Simulation summary

crystal & symmetry & method & band gap of the bands used, in HSE06 with spin-orbit coupling [eV] \\
\hline
SrBi$_{2}$Te$_{4}$ (strontium bismuth telluride) & R-3m & r²SCAN's bands fitted to HSE06's (with spin-orbit coupling) & 0.33 \\
ZnGa$_{2}$GeN$_{4}$ & I-42m & r²SCAN's bands fitted to HSE06's (with spin-orbit coupling) & 3.00 \\